Simulation summary

wurtzite Al0.75Sc0.25N with Lu on 12.5% of the cation sites, stress-free, one quasi-random Al30Sc12Lu6N48 cell by DFT-r2SCAN (remark: the same calculation in r2SCAN+rVV10 missed its lab check) -> kt2 (electromechanical coupling) 20.9 %
(0001)-oriented wurtzite Al₀.₇₅Sc₀.₂₅N between shorted (110)-oriented tungsten electrodes, 8 cation planes thick, ordered alloy with zigzag chains of the rarer cation, bcc W strained to fit the film, abrupt single-domain model, at the interface that the polarization points toward by r2SCAN+rVV10 (remark: not checked against measurements; the electrode is strained by up to 6.7%) -> area-normalised count of contacts from film scandium to electrode tungsten 12.5 per nm², d_min(Sc_film–W_electrode) 2.85 Å, ⟨d⟩ of Sc(film)–W(electrode) contacts 3.35 Å